| Crystal | Case | Method | Remark | Layer-resolved ECoN, cation layer 7 from the positive (P+) polar surface | Layer-resolved ECoN, cation layer 8 from the positive (P+) polar surface |
|---|---|---|---|---|---|
| free-standing (101) slab of polar orthorhombic (Pca21) HfO₂ with 8 cation layers | biaxially strained by -3%, positive and negative faces capped with OH⁻ and H⁺ respectively, 1 of each per 34 Å² cell, polar axis [001] | r2SCAN+rVV10 | not checked against measurements | 6.4 | 5.2 |
| free-standing (101) slab of polar orthorhombic (Pca21) Hf₀.₅Zr₀.₅O₂ with 8 cation layers | P_s along c, interleaved Hf and Zr atomic layers, each surface carrying 2 H₂O and the positive one donating 1 H⁺ to the negative one, counts per 37 Å² cell | r2SCAN+rVV10 | not checked against measurements | 6.9 | 6.3 |
| a free-standing (011) film of 8 cation layers cut from polar orthorhombic (Pca21) ZrO2 | polar axis c, with 1 × (O replaced by NH) on each face per 38 Å² cell, faces named by its polarization as cut | r2SCAN+rVV10 | not checked against measurements; the film left that phase as it relaxed, and what it became depends on the search | 6.4 | 5.6 |